Calculated properties

## orthorhombic In₄STe₂ (Pnnm, no. 58)
DFT-HSE06 results
calculated direct gap E_g^dir: 0.47 eV